First-principles data

compound	space group	system	method	remark	result	measured
CaSe2Zn	Pmn21	-	r2SCAN+rVV10	-	rigidity modulus 29 GPa; Young's modulus E 72 GPa	-
FO7Sb3	Cmmm	-	r2SCAN	-	density 6.27 g/cm3; decomposition energy (negative if stable) 41 meV/atom; cohesion energy 4.03 eV/atom; N(EF) 0.01 per eV per atom	-
Cu2GeHgSe3Te	Cm	(20-1) face	r2SCAN	-	surface formation energy 0.4 J m⁻²	-
YCu2Te3	C2/m	-	HSE06	-	calculated lowest direct bandgap 0.60 eV	-
BiRhTe	P213	-	r2SCAN+rVV10	-	volume 23 Å³/atom	-
In3Sm2Sn3	Pmmm	-	r2SCAN+rVV10	-	volume 25 Å³/atom	-
Ag2Au2Zn	C2/c	(20-1) face	the study of adsorption in the RPA (on RPBE's orbitals and structures)	-	RPA site-preference energy of CO (top minus best other site) -0.37 eV	-
CdCsSe3Sm	Cmcm	-	HSE06	4f levels left out	calculated VBM–CBM gap 3.0 eV	band gap 2.45 eV (single crystal, (001) face)